Simulation summary

compound & theory & Ti-F distance (reacting bond in the first reactant) [Å] & Ti-F Mayer bond order (reacting bond in the first reactant) & Hirshfeld charge on the Ti in the first reactant [e] & Al-C distance (reacting bond in the second reactant) [Å] & Al-C Mayer bond order (reacting bond in the second reactant) & Hirshfeld charge on the Al in the second reactant [e] \\
\hline
exchange reaction Ti(CH3)3F(g) + Al(CH3)3(g) → Ti(CH3)4(g) + Al(CH3)2F(g) & ωB97X-D3(BJ) & 1.77 & 0.94 & 0.61 & 1.96 & 1.05 & 0.59 \\